Simulation summary

[PBEsol] AlN (aluminium nitride) in P6_3mc, hexagonal, ordered alloy with Be on 1 of 8 Al sites, wurtzite, charge-neutral Al7BeN8 supercell, space group P3m1, (10-10)[-12-10] shear, other stress components relaxed: true shear stress (at 21% shear strain) = 14.4 GPa, true shear stress (at 24.5% shear strain) = 14.0 GPa
[r2SCAN+rVV10] hydroxylated monoclinic ZrO2(-111), with 2.3 terminal OH, 2.3 bridging OH and 2.3 H2O per nm², reaction O-H* + GaMe3 → O-GaMe2* + CH4 (first ligand exchange), 1.33 nm² supercell (remark: this method missed its lab check on barriers): transition-state energy (relative to the separated reactants) = -0.38 eV, reverse barrier (from the adsorbed products) = 1.96 eV
[r2SCAN+rVV10] wz-GaN:Ca,Si with 4.17% Ca and 4.17% Si as percentages of all cation sites, fully relaxed, single Ga44Ca2Si2N48 SQS, single domain: clamped-ion piezoelectric constant e33 = -0.84 C/m², internal-strain part of the piezoelectric constant e33 = 1.66 C/m², clamped-ion elastic constant C33 = 452 GPa
[r2SCAN] In-Ga-Zn oxide (amorphous, 5:1:6 metal atomic ratio), In atom (with a share of the trapped electrons; neighbours O at 2.07, 2.13, 2.18 and 2.28 Å; nearest metal Ga at 2.70 Å; 1.83 Å from the defect) at an O vacancy (charge 0; the missing O was bonded to 2 In, 1 Ga and 1 Zn; nearest metals Ga at 1.6 Å, In at 1.8 Å, Zn at 2.3 Å, In at 2.7 Å and In at 3.5 Å) (remark: a learned potential made the glass): gain of s electrons in the atom's sphere (relative to the same atom without the defect) = 0.07
[r2SCAN+rVV10] AlMe3 adsorbed on bare monoclinic HfO2(001), adsorbed without dissociation, 0.95/nm² (remark: the surface is metastable, as it has a lower form; at best metastable, as a reacted form is lower in r2SCAN+rVV10): net Bader charge on the adsorbate = 0.15 e, vacuum level shift on adsorption = -0.05 eV
[TASK] oxygen vacancy near the a-La2O3/a-HfO2 interface, within a-La2O3, 3.5 Å beyond interface 2, first shell of 4 La (remark: one site in one model; shallow levels aren't counted; a nearby site is lower; a lower state of another sort isn't counted; includes a wider rearrangement of the stack; a lower structure may be missing): stable charge with the Fermi level at the VBM of amorphous La2O3 = 2 e, stable charge with the Fermi level at the CBM of amorphous La2O3 = 0.00 e
[HSE06-D3(BJ)//r2SCAN+rVV10] hydrogen-passivated Si0.5Ge0.5(100)-(2×1) surface with a single H on every dimer atom, reaction Ge-H* + HfCl4 → Ge-HfCl3* + HCl, surface cell area 1.22 nm² (remark: not checked against measurements; one random arrangement of the alloy): reaction energy (from the separated reactants to the adsorbed products) = 0.46 eV, reaction energy (from the separated reactants to the separated products) = 0.88 eV, desorption energy of the gaseous product = 0.41 eV
[rev-vdW-DF2] CCHCHC(C)O adsorbed on Rh(211): shortest bond from adsorbate C to surface Rh = 1.99 Å, shortest bond from adsorbate O to surface Rh = 2.06 Å, longest C-C bond length within the adsorbate = 1.47 Å, longest C-H bond length within the adsorbate = 1.10 Å, C-O bond length within the adsorbate = 1.32 Å
[transition-state theory on HSE06-D3(BJ)//r2SCAN+rVV10] a-SiO2 (4.1 OH/nm²), reaction [C4H7O2]* + HfCp(NMe2)3 → NMe2* + [C4H7O2]Hf(C5H5)(NMe2)2 (HfCp(NMe2)3 = (cyclopentadienyl)tris(dimethylamido)hafnium) at a full inhibitor layer of butanoic acid (bound by nPrCOOH + OH* → C4H7O2* + H2O; 3.4 per nm²), less one molecule per cell,, supercell area 1.45 nm², p_gas = 10 Pa (remark: not checked against measurements; a higher saddle may lie on the way; an unconfirmed saddle; one patch of a glass that a learned potential made; the by-product is still bonded; the separated products may be too high; the slab has a lower form; with estimated vibrations): log10 of the net rate per site in s⁻¹, ignoring competing reactions (150 °C) = -14.8, log10 of the net rate per site in s⁻¹, ignoring competing reactions (250 °C) = -12.9, log10 of the net rate per site in s⁻¹, ignoring competing reactions (350 °C) = -11.6
[r2SCAN] 3C-SiC in F-43m, V on C's site, charge +3, V relaxed off the site, like an interstitial beside a vacancy: distance from V to C (the 3 nearest C among the neighbors of V and of its starting site) = 2.01 Å, stretching force constant between V and C (the 3 nearest C among the neighbors of V and of its starting site) = 9.9 eV/Å², distance from V to Si (the 3 nearest Si among the neighbors of V and of its starting site) = 2.27 Å, stretching force constant between V and Si (the 3 nearest Si among the neighbors of V and of its starting site) = 13.4 eV/Å², distance from V to Si (the 4th nearest Si among the neighbors of V and of its starting site) = 3.49 Å, stretching force constant between V and Si (the 4th nearest Si among the neighbors of V and of its starting site) = -1.6 eV/Å²
[CCSD(T)//ωB97X-D3(BJ)] gas-phase dissociative ionization e⁻ + Te(tBu)F → Te(tBu) + F⁺ + 2 e⁻ (remark: not checked against measurements): thermochemical threshold energy at 0 K = 20.97 eV
[r2SCAN+rVV10] hydrogen-passivated silicon (110) surface, reaction GaCH3(g) + H* → GaH(CH3)* (insertion in a surface bond) at a surface Si atom, cell area 1.25 nm²: length of the new Ga-Si bond in the product = 2.43 Å, length of the new Ga-H bond in the product = 1.56 Å
[r2SCAN + transition-state theory with r2SCAN vibrations] NbSi2 (niobium disilicide) in P6_222, hexagonal, Nb-Si divacancy (remark: this method missed its lab check on diffusion in compounds; a lower path may exist): log10 of the defect's own diffusion coefficient in cm²/s at 300 °C (along c) = -23.7
[binary-encounter-Bethe (BEB) theory on Hartree-Fock orbitals with an ωB97M-V threshold] gaseous MgHCl, name: chlorohydridomagnesium (remark: not checked against measurements): total electron-impact ionization cross section at 12 eV = 0.182 Å², total electron-impact ionization cross section at 15 eV = 1.46 Å², total electron-impact ionization cross section at 20 eV = 3.33 Å², total electron-impact ionization cross section at 30 eV = 5.33 Å², total electron-impact ionization cross section at 50 eV = 6.54 Å², total electron-impact ionization cross section at 70 eV = 6.52 Å²
[ωB97M-V//ωB97X-D3(BJ)] ligand redistribution Rh(CH2CHCH2)(CO)2(g) + SiH2Cl2(g) → RhCl(CO)2(g) + SiH2ClCH2CHCH2(g) (remark: not checked against measurements): reaction enthalpy at 298 K = 114.1 kJ/mol, Gibbs energy of reaction at 100 °C and 1 bar = 102.1 kJ/mol, Gibbs energy of reaction at 200 °C and 1 bar = 99.4 kJ/mol, Gibbs energy of reaction at 300 °C and 1 bar = 96.8 kJ/mol, Gibbs energy of reaction at 400 °C and 1 bar = 94.3 kJ/mol
[optB86b-vdW on r2SCAN geometries] RuAl (ruthenium monoaluminide) in Pm-3m, cubic, dissolved Mo, rich limits from the elemental reference phases or the onset of spontaneous vacancy formation, neglecting secondary compound phases (remark: the same calculation in r2SCAN missed its lab check; this route is in doubt): equilibrium activation energy of diffusion by Ru vacancies, from its most stable site (Ru-rich) = 5.61 eV, equilibrium activation energy of diffusion by Al vacancies, from its most stable site (Ru-rich) = 6.30 eV, equilibrium activation energy of diffusion by Ru vacancies, from its most stable site (Al-rich) = 2.55 eV, equilibrium activation energy of diffusion by Al vacancies, from its most stable site (Al-rich) = 8.27 eV
[harmonic transition-state theory on RPBE//rev-vdW-DF2] surface reaction AlHCl_ads → AlH_ads + Cl_ads on Al3Sc(111), Al/Sc termination: log10 of the forward rate constant in s⁻¹ (200 °C) = 9.2, log10 of the forward rate constant in s⁻¹ (300 °C) = 9.9, log10 of the forward rate constant in s⁻¹ (400 °C) = 10.3, log10 of the backward rate constant in s⁻¹ (300 °C, per site at unit coverages) = 11.6
[scalar-relativistic LDA] isolated neutral He–Li atom pair, lowest-energy state found, with respect to the isolated atoms (remark: not checked against measurements): interaction energy (0.25 Å apart) = 136.7 eV, interaction energy (0.3 Å apart) = 100.6 eV, interaction energy (0.35 Å apart) = 76.34 eV, interaction energy (0.4 Å apart) = 58.93 eV, interaction energy (0.45 Å apart) = 45.89 eV, interaction energy (0.5 Å apart) = 35.89 eV
[HSE06] interstitial H in a non-crystalline In-Ga-Zn mixed oxide (In:Ga:Zn = 3:1:1 by moles of metal), 168-atom supercell, sample 5, EF at the CBM, referenced to ½H2 (remark: a learned potential made the glass; not checked against measurements): formation energy at the most stable site (charge +1) = -1.19 eV, formation energy at the most stable site (charge -1, counting only the hydride at -1) = 0.81 eV
[RPBE//rev-vdW-DF2] the reaction SiCl2CH3* → SiClCH3* + Cl* on Si-terminated TiSi(210) (axes b < c < a): activation barrier from the adsorbed reactant = 0.12 eV
[scalar-relativistic CCSD(T)] isolated neutral Si–Ag atom pair, lowest-energy state found, with respect to the isolated atoms (remark: not checked against measurements): interaction energy (1.2 Å apart) = 39.19 eV, interaction energy (1.3 Å apart) = 24.66 eV, interaction energy (1.4 Å apart) = 15.34 eV, interaction energy (1.5 Å apart) = 9.334 eV, interaction energy (1.6 Å apart) = 5.314 eV, interaction energy (1.8 Å apart) = 0.852 eV
[HSE06 on r2SCAN geometries] amorphous In-Ga-Zn oxide (In:Ga:Zn = 3:2:1), In atom (neighbours O at 2.02, 2.16, 2.19, 2.21 and 2.25 Å; nearest metal Ga at 2.96 Å; 2.54 Å from the defect) at an O vacancy (charge +2; the missing O was bonded to 3 In and 1 Ga; nearest metals In at 2.1 Å, In at 2.5 Å, In at 2.5 Å, Ga at 2.8 Å and Ga at 3.7 Å) (remark: such values missed their lab check, which had only other elements; a learned potential made the glass): quadrupole coupling C_Q of ¹¹⁵In = -352 MHz, field-gradient asymmetry η = 0.30
[r2SCAN+rVV10] α-GeSe in Pnma, La on Ge's site: Bader charge of the La atom (defect charge +1) = 1.78 e
[transition-state theory on HSE06-D3(BJ)//r2SCAN+rVV10] bare Ge(100), with buckled dimers (p(2×2)), reaction MoO2Cl* → MoO2* + Cl* (further dissociation; following MoO2Cl2 → MoO2Cl* + Cl*; the grafted Mo is bonded to three Ge of the surface), 1.28 nm² supercell (remark: not checked against measurements; a lower path may exist): log10 of the rate constant of crossing the barrier in s⁻¹ (100 °C) = -3.6, log10 of the rate constant of crossing the barrier in s⁻¹ (200 °C) = -0.3, log10 of the rate constant of crossing the barrier in s⁻¹ (300 °C) = 1.9, log10 of the rate constant of crossing the barrier in s⁻¹ (400 °C) = 3.4
[harmonic transition-state theory on rev-vdW-DF2] Mo(110) surface reaction cyclo[CH2CH2CH2CHCHCH]* → 1,3-cyclohexadiene* + H*, chd: 1,3-cyclohexadiene (remark: this method missed its lab check on barriers): log10 of the forward rate constant in s⁻¹ (200 °C) = 10.8, log10 of the forward rate constant in s⁻¹ (300 °C) = 11.2, log10 of the forward rate constant in s⁻¹ (400 °C) = 11.5, log10 of the backward rate constant in s⁻¹ (300 °C, per site at unit coverages) = 5.9
[HSE06] theta-aluminum(III) oxide, nearest-neighbor F_{O}–Vac_{O} pair, most favourable atomic arrangement for each defect charge (remark: its two charges lie on unlike sites or axes; not checked against measurements): transition level above valence band (0/-1) = 5.92 eV, pressure coefficient of the transition level's height above the valence band (0/-1) = 11 meV/GPa, pressure coefficient of the transition level's depth below the conduction band (0/-1) = 34 meV/GPa
[rev-vdW-DF2//r2SCAN+rVV10] pristine Cu(111), reaction HfCp(NMe2)3 → C11H22HfN3* + H* (by C-H scission; HfCp(NMe2)3 = (cyclopentadienyl)tris(dimethylamido)hafnium) at a full inhibitor layer of 3-hexyne (bound by hexyne → C6H9* + ½ H2; 2.7 per nm²), less one molecule per cell,, surface cell area 1.48 nm² (remark: not checked against measurements; the inhibitors move aside, over an unknown barrier): reaction energy (from the separated reactants to the adsorbed products) = 0.10 eV
[rev-vdW-DF2] conversion of adsorbed CH2C(C)CC(CH)CH2 and adsorbed oxygen into adsorbed CH2C(C)CC(CH)CH and adsorbed OH on Ru(10-15) (remark: this method missed its lab check): activation barrier from the separately adsorbed reactants = 1.78 eV
[ωB97M-V//ωB97X-D3(BJ)] the gas-phase dissociative electron attachment e⁻ + Re(NMe2) → Re + NMe2⁻ (remark: not checked against measurements): thermochemical threshold energy at 0 K = 1.71 eV
[TASK] a Si vacancy near the interface of nitrided SiO2 on 4H-SiC(11-20), 2.2 Å into the 4H-SiC from interface 1 (remark: one site in one model; a metastable level in HSE06; a broken-symmetry spin state; the same calculation in HSE06 missed its lab check): transition level above valence band of 4H-SiC (-1/-2) = 1.80 eV
[PBE0-D3(BJ)//ωB97X-D3(BJ)] gas-phase dissociative electron attachment e⁻ + Hf(OMe)3(SMe) → Hf(OMe)2(SMe)⁻ + OCH3 (remark: not checked against measurements): thermochemical threshold energy at 0 K = 4.62 eV
[ωB97X-D3(BJ)] gaseous SnCl, name: tin monochloride: Sn-Cl distance = 2.356 Å